DFT results

According to r2SCAN, Sb_Sn in MgCd3Sn2O8 (space group Imm2) (1-in-4 replacement) (remark: doubtful) has a substitution energy of 1.6 eV. According to PBEsol, Nb_Ti in Ti3Se4 (space group P6_3/m) (1-in-12 replacement) has a substitution energy of 0.9 eV. At the MACE-MPA-0 (machine-learned potential) level, Te_Se in ordered ScSe0.8S0.2 (space group I4/m) (1-in-12 replacement) shows a substitution energy of 1.1 eV. According to MACE-MPA-0+D3(BJ) (machine-learned potential), Ag_Na (site 1 of 2) in weberite-type Na2Te2O7 (1-in-8 replacement) has a substitution energy of 3.3 eV. According to LDA, As_Se (site 2 of 4) in TlSbSe2 (space group P1) (1-in-24 replacement) (remark: doubtful: it includes the strain energy of another functional's geometry) has a substitution energy of 1.5 eV. According to LDA, Br_F (site 1 of 3) in a sheet of In3SeF7 (1-in-21 replacement) (remark: doubtful: it includes the strain energy of another functional's geometry) has a substitution energy of 1.6 eV. According to r2SCAN, Nb_Ta in TiTaMoAl (space group P4mm) (1-in-8 replacement) has a substitution energy of 0.0 eV. According to r2SCAN+SOC, Cd_Nb in Cr3Si-type triniobium aluminide (1-in-24 replacement) (remark: doubtful: it includes the strain energy of another functional's geometry) has a substitution energy of 0.3 eV. At the r2SCAN+D3(BJ) level, Te_S in InSbS (space group C2/m) (1-in-12 replacement) shows a substitution energy of 0.7 eV. At the SOGGA level, Zr_Bi in YBiO3 (space group C2/c) (1-in-8 replacement) (remark: doubtful: it includes the strain energy of another functional's geometry) shows a substitution energy of -4.4 eV. According to optB86b-vdW, Ta substituting for Ti in Hf3Ti2C5 (space group C2/m) (1 in 6) (remark: doubtful: it includes the strain energy of another functional's geometry) has a substitution energy of -0.2 eV. At the HSE06 level, Be_Al (site 1 of 3) in InGa4Al3As8 (space group Pm) (1-in-6 replacement) shows a substitution energy of 1.4 eV. At the PBEsol level, In_Al in MoCuAl4 (space group I4/mmm) (1-in-16 replacement) shows a substitution energy of 0.5 eV. According to mBEEF, Ga substituting for Sn in CdSnO3 (space group Pnma) (1 in 8) (remark: doubtful: it includes the strain energy of another functional's geometry) has a substitution energy of 1.9 eV. At the PBEsol level, Fe_Ir in D019 WIr3 (1-in-18 replacement) shows a substitution energy of 0.2 eV. According to HSE06, Ca_Mg in MgW2O6 (space group Pmn2_1) (1-in-4 replacement) has a substitution energy of -1.8 eV.